Computed values

Y2CuInC (P4/mmm) was studied in SevenNet-0 (machine-learned potential), where its average volume per atom equals 20 Å3/atom.
Sc2Pt2Pd2ZnCd (P-4m2) (1 + 1 superlattice) was studied in MACE-MPA-0 (machine-learned potential), where its average volume per atom equals 17 Å3/atom.
Within AM05, Fe3CuSb4Te4 (Pm) (remark: not the ground state) is found to have a net magnetization of 0.7 μB/atom.
Within DFT-HSE06, Ta5V5Cu2 (Pmmm) (1 + 1 superlattice) is found to have a formation energy per atom of 0.2 eV atom⁻¹.
CrNi3 (P4/mmm) was studied in DFT-PBEsol, where its D(E) averaged from about 0.4 eV below to about 0.4 eV above EF equals 1.488 states/eV per atom.
Within vdW-DF2, TiVB2 (Pmc2_1) (1 + 1 superlattice) is found to have a D(E) averaged from about 0.4 eV below to about 0.4 eV above EF of 0.446 states/eV per atom.
MoCr5Al2 (P-4m2) was studied in MACE-MPA-0 (machine-learned potential), where its formation energy per atom equals 0.0 eV atom⁻¹.
Within DFT-PBEsol, Sc2HfIn (P4/mmm) is found to have a D(E) averaged from about 0.4 eV below to about 0.4 eV above EF of 0.969 states/eV per atom.
Within DFT-PBEsol, CrMoAs4 (P-6m2) (1 + 1 superlattice) is found to have a polycrystalline shear modulus in the Voigt-Reuss-Hill approximation of 47.67 GPa, an isotropic Young's modulus in the Voigt–Reuss–Hill (VRH) scheme of 125.4 GPa, a largest normal-mode wavenumber at the simulation cell's Brillouin-zone center of 385.0 cm^-1, a Poisson's ratio (Hill) of 0.316, an isotropic aggregate VP of 5.030 km/s and a transverse acoustic velocity vT in polycrystalline form of 2.610 km/s.
Within MACE-MPA-0 (machine-learned potential), Ga2AlBP3Sb (P3m1) (1 + 1 superlattice) is found to have an average volume per atom of 20 Å3/atom.
LaRh2Si2O (I4/mmm) was studied in DFT-PBEsol, where its D(E) averaged from about 0.4 eV below to about 0.4 eV above EF equals 0.404 states/eV per atom.
A 2D form of Po2Bi2S was studied in MS0 (remark: doubtful: it includes the strain energy of another functional's geometry), where its formation energy per atom equals -0.1 eV atom⁻¹.